Simulation summary

non-crystalline In-Zn oxide of metal composition In:Zn = 2:1, In atom (bonded to 6 O; 3.07 Å from the defect) at interstitial H (charge -1; as a hydroxyl; nearest metals Zn at 2.2 Å, In at 2.6 Å, Zn at 2.9 Å, In at 3.1 Å and In at 3.1 Å) by r2SCAN meta-GGA (remark: such values missed their lab check, which had only other elements; a learned potential made the glass; the structure isn't a minimum in HSE06; it may ionize in a larger cell; metals trap two of the electrons, and in HSE06 such forms are almost never as stable as charge +1; includes a lasting rearrangement of the glass) → quadrupole coupling C_Q of ¹¹⁵In -126 MHz, field-gradient asymmetry η 0.60
dissociation of adsorbed CN into adsorbed C and N atoms on the Al/Ir-terminated IrAl(110) surface by RPBE//rev-vdW-DF2 (remark: not checked against measurements) → reaction energy (each species adsorbed separately) 1.66 eV
CsCl-type RuSi (space group Pm-3m), (111)-oriented single crystal, current in the (111) plane at 90° to [10-1], completely diffuse boundary scattering at the surfaces by r2SCAN + a Boltzmann size-effect model (remark: not checked against measurements; its bulk resistivity comes from a calculation that missed its lab check) → thin-film resistivity at 295 K (5 nm thick) 19.3 μΩ cm, thin-film resistivity at 295 K (10 nm thick) 12.7 μΩ cm, thin-film resistivity at 295 K (20 nm thick) 8.88 μΩ cm
F on O's site in amorphous Ga-Zn oxide (Ga:Zn = 1:5), at an O site originally bonded to Ga at 1.81 Å, Zn at 1.86 Å, Zn at 1.92 Å by HISS (remark: a learned potential made the glass; not checked against measurements; one site in one model) → reaction energy of filling the O vacancy (negative if favourable) (from ½F2, charge 0 when empty and +1 when filled, Fermi level at the conduction band minimum) -4.15 eV, reaction energy of filling the O vacancy (negative if favourable) (from ½F2, charge +2 when empty and +1 when filled, Fermi level at the conduction band minimum) -4.79 eV
lone silver adatom on suspended monolayer 1H-MoSe$_{2}$ with one oxygen dopant replacing an Se atom of the upper face, adsorbed state for incidence from below by r2SCAN+rVV10 → Bader charge of Ag 0.19 e, Hirshfeld moment of Ag 0.44 μB, net spin moment 1 μB, shortest Ag-Se distance 2.80 Å
reaction cyclo[CH$_{2}$CH$_{2}$CH$_{2}$CH$_{2}$CH$_{2}$]* → cyclo[CH$_{2}$CH$_{2}$CH$_{2}$CH$_{2}$CH]* + H* on Si-terminated Mo$_{3}$Si(110) by RPBE//rev-vdW-DF2 (remark: not checked against measurements) → reaction energy (each species adsorbed separately) 0.53 eV
gas-phase dissociation AlCl3(py) → AlCl2(py) + Cl, py: pyridine by r2SCAN-D4//ωB97X-D3(BJ) (remark: not checked against measurements) → bond dissociation energy at 0 K 5.22 eV
interstitial H in amorphous InGaZnO4 of low density (5.53 g/cm³), mean over samples by HSE06 hybrid DFT (remark: a learned potential made the glass; the activation energy is too high, to judge by measurements) → long-range migration barrier from the deepest site (charge +1) 1.40 eV
bare m-HfO$_{2}$(001) surface, ordered monolayer of the amine C12H27N (R-NH2 → RNH2*, R = dodecyl), 2.53 × 10¹⁴ molecules/cm², 2 per cell by BEEF-vdW on rev-vdW-DF2 geometries (remark: not checked against measurements; includes a rearrangement of the surface) → reaction energy per molecule (from the uncoated surface and the gas, negative if favourable) -2.03 eV
the reaction Ni(dmap)2* → Ni(dmap)* + dmap* on Si-terminated NiSi2(111), dmap: 1-dimethylamino-2-propoxide by rev-vdW-DF2 → Ni-N distance in the transition state (breaking bond) 2.08 Å, magnitude of the transition state's imaginary frequency (rigid slab) 50 cm-1, net Bader charge on the adsorbate in the transition state -0.33 e, zero-point correction to the forward barrier -0.05 eV
tricarbonyl(1,3-cyclohexadiene)ruthenium adsorbed on β-Si3N4(0001) with 6.0 NH2 and 6.0 NH per nm², non-dissociative adsorption, θ = 0.67 nm⁻² by r2SCAN+rVV10 (remark: not checked against measurements) → adsorption energy (negative if bound) -0.62 eV
H/Ru(0001) (1 ML, fcc hollow), surface Ru atom (bonded to 4 H and 9 Ru; 0.1 Å above the adsorbate-free surface's top heavy atom) beside reacted Br2 (split into 2 × Br (on Ru)), 0.99 nm⁻² coverage by r2SCAN ΔSCF on r2SCAN+rVV10 geometries (remark: other products may be lower) → core-level Ru 3d5/2 binding energy (from the Fermi level, calibrated to one measured line) 279.96 eV, core-level Ru 3d5/2 binding-energy shift (relative to the substrate's own line) -0.03 eV, initial-state part of the Ru 3d5/2 shift (relative to the substrate's own line) -0.16 eV, final-state (screening) part of the Ru 3d5/2 shift (relative to the substrate's own line) 0.13 eV
N in place of one Mo atom 4.6 Å below the Mo(100) surface, N relaxes off the site by BEEF-vdW on rescaled rev-vdW-DF2 geometries (remark: the same calculation in rev-vdW-DF2 missed its lab check on pure metals) → substitution energy (N taken from gaseous NH3 minus 3/2 H2, Mo returned to solid Mo) 2.65 eV
elementary step C$_{2}$H$_{4}$* + * → CH$_{2}$CH* + H* on θ-CuAl$_{2}$(001) with Al termination by rev-vdW-DF2 (remark: not checked against measurements) → reaction energy (each species adsorbed separately) 0.08 eV
gaseous CHCNH2, 10 Pa diluted in 100 Pa N$_{2}$ by unimolecular rate theory on CCSD(T)//PBE0-D3(BJ) (remark: the same calculation in ωB97M-V missed its lab check on main-group rates; faster routes may be missing) → log10 of an upper bound on the total one-step unimolecular decomposition rate in s⁻¹ (100 °C) -34.7, log10 of an upper bound on the total one-step unimolecular decomposition rate in s⁻¹ (200 °C) -24.3, log10 of an upper bound on the total one-step unimolecular decomposition rate in s⁻¹ (300 °C) -17.6, log10 of an upper bound on the total one-step unimolecular decomposition rate in s⁻¹ (400 °C) -13.0
alpha-quartz SiO2 (space group P3221), Nb on Si's site, net spin 1 μB at charge 0 and 2 μB at charge -1 by DD-r2SCAN → mass-weighted displacement ΔQ between the charge states (0/-1) 2.78 amu^½ Å, largest displacement of an atom between the charge states (0/-1) 0.29 Å
gas-phase dissociative ionization e⁻ + CH2C≡CH → CH2C + CH⁺ + 2 e⁻, parent molecule: propargyl radical by B2GP-PLYP-D3(BJ)//ωB97X-D3(BJ) (remark: not checked against measurements) → thermochemical threshold energy at 0 K 17.61 eV
SiH$_{2}$Cl$_{2}$ on the (0001) surface of θ-TaN with a full NH layer in the positions of the next N, non-dissociative adsorption, θ = 1.12 nm⁻² by r2SCAN+rVV10 (remark: an idealized termination) → net Bader charge on the adsorbate -0.01 e, work function change on adsorption -0.05 eV
gas-phase dissociative electron attachment e⁻ + MoOCl(NMe2) → MoOCl + NMe2⁻ by B2GP-PLYP-D3(BJ)//ωB97X-D3(BJ) (remark: not checked against measurements; a ground state's spin is unsure) → thermochemical threshold energy at 0 K 3.02 eV
gaseous InMe2(OiPr), name: isopropoxodimethylindium by ωB97M-V//ωB97X-D3(BJ) → In 5p share of the extra electron's orbital in the relaxed anion 43 %, In 5s share of the extra electron's orbital in the relaxed anion 23 %, C 2p share of the extra electron's orbital in the relaxed anion 12 %, H 1s share of the extra electron's orbital in the relaxed anion 5 %, O 2p share of the extra electron's orbital in the relaxed anion 5 %, share of the extra electron's orbital in the relaxed anion that lies outside the free atoms' occupied shells 9 %
Cu/Cu(111), single adatom at an A-type step with alternating Cu and Ge edge atoms by transition-state theory on PBEsol with r2SCAN+rVV10's prefactor (remark: the same calculation in r2SCAN+rVV10 missed its lab check on barriers; the added element's arrangement is assumed) → rate per path of descending the step by a hop (25 °C) 300000 s⁻¹, rate per path of descending the step by a hop (100 °C) 7.2e+06 s⁻¹, rate per path of descending the step by a hop (250 °C) 2.6e+08 s⁻¹, rate per path of descending the step by a hop (400 °C) 1.9e+09 s⁻¹
the aqueous cleavage of the In-N bond of In(OH)2(H2O)-NH2 (a cluster model of InN) by acid hydrolysis with H3O⁺, 3 further explicit waters, etchant at 1 mol/L, hydrolysis by PBE0-D3(BJ)/SMD//B3LYP-D4 (remark: this method missed its lab check; the change with temperature is unreliable; the metal has fewer neighbors than in many solids, so may react far more easily than its film; the metal may hold too few waters; ωB97M-V's barriers on metals are below measured ones) → log10 of the Eyring rate per bond in s⁻¹ (80 °C, 1 mol/L of etchant) 4.8, log10 of the Eyring rate per bond in s⁻¹ (160 °C, 1 mol/L of etchant) 6.4
two-atom system of uncharged O and Co in free space, lowest electronic state identified by scalar-relativistic r2SCAN → highest occupied orbital energy (0.9 Å apart) -4.64 eV, highest occupied orbital energy (1 Å apart) -4.71 eV, highest occupied orbital energy (1.1 Å apart) -4.96 eV, highest occupied orbital energy (1.2 Å apart) -4.83 eV, highest occupied orbital energy (1.3 Å apart) -4.73 eV, highest occupied orbital energy (1.4 Å apart) -5.32 eV
wet-chemical oxidation of the Ge–Ge bond in the germanium model Ge(GeH$_{3}$)(OH)$_{2}$-GeH$_{3}$ with aqueous Cl$_{2}$ as the oxidant, 3 additional explicit water molecules, 1 M etchant, single-step oxidation by ωB97M-V/SMD//B3LYP-D4 (remark: this method missed its lab check) → Gibbs energy of the reactant complex relative to the separated reactants (25 °C) 17.5 kJ/mol, Gibbs energy of the transition state relative to the separated reactants (2 Ge-Cl bonds form, Ge-Ge breaks and Cl-Cl breaks, 25 °C) 86.0 kJ/mol, Gibbs energy of the product complex relative to the separated reactants (25 °C) -292.5 kJ/mol